Simulation summary

crystal	case	functional	remark	defect-induced shift in the Si 2p binding energy of the same atom [eV]
SiO2/Si(110)	Si atom (bonded to 3 O at 1.61 to 1.64 Å and 1 Si at 2.38 Å; 1.1 Å from the defect's centre; 4.1 Å into the amorphous SiO2 from the interface) at an O vacancy (charge 0; 4.7 Å into the amorphous SiO2 from the interface) in a stack	r2SCAN ΔSCF on HSE06 geometries	atoms' shifts narrowly missed their lab check; one small model of the interface; the frozen core made Si's shifts 12% too large in test molecules	-0.71